{"compound": "LaYAl2O6", "space_group": "P4/mmm", "system": "+3% biaxial strain parallel to (001)", "method": "PBE", "(001) out-of-plane strain [%]": -1.902}
{"compound": "C", "system": "sheet, +4% uniaxial strain in its plane, at right angles to a shortest lattice vector, other dimensions held", "method": "LCBOP (force field)", "minimum optical phonon frequency ω_min at the Γ point (imaginary modes negative) [cm⁻¹]": 830.2}
{"compound": "CdHgSe2", "space_group": "P3m1", "system": "+0.5% biaxial strain in the (0001) plane", "method": "r2SCAN", "(0001) out-of-plane strain [%]": -0.446}
{"compound": "LaLuO3", "space_group": "P3m1", "method": "PBEsol", "GH [GPa]": 30.29, "Young's modulus (Voigt–Reuss–Hill average) [GPa]": 84.64, "c11 [GPa]": 225.2, "c12 [GPa]": 157.6, "c13 [GPa]": 90.88}